{"formula": "LiNbO3", "sg": "R3c", "case": "cleavage on the (10-10) plane, LiNbO3-type structure, a corrugated cut whose sides interlock by 0.24 Å, with O outermost on one side and Li and O on the other", "xc": "PBEsol on rescaled r2SCAN geometries", "remark": "not checked against measurements; a lower magnetic state may have been missed; may depend on the slab's thickness", "unrelaxed work of separation (both surfaces combined) [J/m²]": 5.25}
{"formula": "Pd2Si (palladium silicide)", "sg": "P-62m, hexagonal", "case": "decohesion between adjacent (10-10) planes, Fe2P-type structure, cut between atomic planes 1.49 Å apart, with Pd and Si outermost on one side and Pd on the other", "xc": "r2SCAN+rVV10 on r2SCAN geometries", "remark": "not checked against measurements", "unrelaxed work of separation (both surfaces combined) [J/m²]": 4.38, "critical stress σ_c for rigid cleavage, estimated at the r²SCAN peak-stress opening [GPa]": 26.2}
{"formula": "Sb (antimony)", "sg": "R-3m, rhombohedral", "case": "decohesion between adjacent (01-12) planes, A7 structure, cut between atomic planes 2.92 Å apart", "xc": "r2SCAN", "remark": "not checked against measurements", "unrelaxed work of separation (both surfaces combined) [J/m²]": 0.955, "theoretical cohesive strength for rigid-block separation [GPa]": 7.06, "separation δ at maximum traction [Å]": 0.49, "rigid decohesion energy per bond crossing the cleavage plane [eV]": 0.60}